Computed values

Mo(110), with half a layer of O in threefold hollows (2×1), C atom (in C3H9Si; bonded to 3 H and Si; one of 3 alike) of reacted SiHMe3 (split into C3H9Si (on O) and H (on Mo)), coverage 0.89 per nm² by PBEsol ΔSCF on r²SCAN+rVV10 geometries (remark: its lab check passed, but had no case like this; other products may be lower) -> core-level C 1s binding energy (from the Fermi level, calibrated to one measured line) 284.11 eV
bare NiAl(110), C atom (bonded to 3 H and C) of intact adsorbed HNEtMe, coverage 1.08 per nm² by RPBE ΔSCF on r²SCAN+rVV10 geometries (remark: its lab check passed, but had no case like this; the hole is probably overscreened in this small cell; a charge-transfer final state, so the main line may lie higher) -> core-level C 1s binding energy (from the Fermi level, calibrated to one measured line) 285.98 eV
AlN(10-10) surface with every topmost Al capped by one NH2 and every topmost N by one H, C atom (in CH3AlCl; bonded to 3 H and Al) of the adsorbed product of the step N-H* + AlMe2Cl → N-AlMeCl* + CH4, adsorbate coverage of 1.08 per nm² by r²SCAN ΔSCF on r²SCAN+rVV10 geometries (remark: its lab check passed, but had no case like this; the product may have lower forms) -> core-level C 1s binding energy (from the vacuum level of the adsorbate-free surface, calibrated to one measured line) 287.86 eV
clean α-Al2O3(0001), C atom (bonded to H and 2 C, and to Al of the surface) of intact adsorbed pyrrole, adsorbate coverage of 0.73 per nm² by r²SCAN ΔSCF on r²SCAN+rVV10 geometries -> core-level C 1s binding energy (from the vacuum level of the adsorbate-free surface, calibrated to one measured line) 290.29 eV